crystal	space group	case	expt.	theory	remark	result
Ag2MnSiS3Se	Cm, No. 8	-	-	MACE-MPA-0 (machine-learned potential)	-	Hill-averaged shear modulus G_H 14.44 GPa; polycrystalline Young's modulus (Hill) 39.72 GPa; ν (Hill average) 0.375; longitudinal wave velocity of the polycrystalline aggregate 4.072 km/s; S-wave velocity of the polycrystalline material 1.821 km/s; Θ_D (elastic) 216.4 K
ordered Ge0.25Si0.75	P2/m, No. 10	-	-	DFT-LDA	-	atomic volume 20.1 Å3/atom
Zr6PtSi2	P-62m, No. 189	-	-	GGA-PBEsol	-	ΔE_f -0.75 eV per atom
LiHg2BSe4	I-4, No. 82	biaxial ε_∥ = -1.5%, (001) plane	-	PET-MAD-S 1.6 (machine-learned potential)	-	lowest zone-center optical phonon frequency (negative if imaginary) 31.46 cm-1
FeSi-type manganese silicide	-	-	ordered moment 0.4 μB (B20, for Mn, approximate, helical ordered state)	AM05+SOC	-	DOS within ~0.2 eV of E_F 0.737 states/eV per atom; largest local spin magnetic moment μ_spin 1.027 Bohr magnetons; magnitude of the largest atomic orbital magnetic moment 0.024 Bohr magnetons
CrB-type nickel monoboride	-	-	band gap 0 eV (metallic, no gap)	HISS	-	calculated energy gap 0.00 eV
ordered TiSi0.5Ge1.5	P3m1, No. 156	in the unit cell of Sn2SiGe3	-	r2SCAN meta-GGA	-	average nearest-neighbor distance 2.562 angstrom; average distance from the Ti site to its 4 nearest neighbors 2.586 angstrom
HfNbZnIn	P4mm, No. 99	-	-	r2SCAN meta-GGA	-	ΔE_f -0.14 eV per atom
Mn2Fe2Ni	I4mm	+0.5% uniaxial strain along [001]	-	MEAM (force field)	-	atomic volume 11.9 Å3/atom
Ca2InSbO6	C2/m, No. 12	-	-	r2SCAN meta-GGA	-	unit-cell parameter a 9.688 angstrom; lattice parameter b 5.649 angstrom; c lattice constant 5.622 angstrom; crystal density 5.423 g/cm³; average nearest-neighbor distance 2.064 angstrom; lattice angle β of the conventional cell 124.8 deg
Ga2AlNP2	Imm2	at 8 GPa	-	GGA-PBEsol	without LO-TO splitting	top zone-centre optical mode 609 cm-1
TaWTiC3	R3	-	-	r2SCAN+SOC	-	ΔE_f -0.21 eV per atom
LaHfGe	P4/nmm, No. 129	-	-	GGA-PBEsol	-	lowest zone-center optical phonon frequency (negative if imaginary) 73.59 cm-1
ordered Sc0.25In0.25Al0.5N	R-3m, No. 166	-	-	GGA-PBEsol	-	second-order elastic constant C13 93.99 GPa; second-order elastic constant C33 491.9 GPa; second-order elastic constant C44 133.3 GPa; ν (Hill average) 0.229; longitudinal wave velocity of the polycrystalline aggregate 8.709 km/s; S-wave velocity of the polycrystalline material 5.163 km/s
Ba2Ni3	P-3m1, No. 164	-	-	PET-OMat-S (machine-learned potential)	-	ΔE_f -0.02 eV per atom
MgZn3S2Te2	C2	-0.8% uniaxial strain along [100]	-	GGA-PBEsol	-	lowest zone-center optical phonon frequency (negative if imaginary) 63.94 cm-1
NbMo4	R-3m	-	-	MGGAC	-	DOS within ~0.2 eV of E_F 0.491 states/eV per atom
V6Mo3AlZn2	Immm	-	-	MACE-MPA-0 (machine-learned potential)	-	Hill-averaged shear modulus G_H 61.59 GPa; polycrystalline Young's modulus (Hill) 165.2 GPa; highest zone-center phonon frequency of the computed cell 304.3 cm-1; mixing energy relative to V2MoAl and V2MoZn in the Fm-3m structure -1.568 meV/atom; ν (Hill average) 0.341; longitudinal wave velocity of the polycrystalline aggregate 5.856 km/s
ZrPdAg	I4mm	-	-	GGA-PBEsol	-	ΔE_f -0.49 eV per atom
CoPt2Al4	R-3m, No. 166	biaxial ε_∥ = +2.4%, (0001) plane	-	DFT-LDA	-	calculated energy gap 0.00 eV
ZrPtPdAu	Pmmm, No. 47	-	-	r2SCAN+SOC	-	DOS within ~0.2 eV of E_F 1.068 states/eV per atom; Fermi velocity averaged over the Fermi surface 2.321 10⁵ m/s
Na2CsNbO4	I-42m, No. 121	-	-	GGA-PBEsol	-	ΔE_f -2.21 eV per atom
Cd2OTe	P3m1, No. 156	pressure: 1 GPa	-	HSE06 hybrid DFT	-	DOS within ~0.2 eV of E_F 0.163 states/eV per atom; Fermi velocity averaged over the Fermi surface 3.772 10⁵ m/s
AlPO4	P2/c	-	AlPO4 (phase not stated): formation enthalpy -1733 kJ/mol (298 K)	HSE06 hybrid DFT	-	ΔE_f -2.44 eV per atom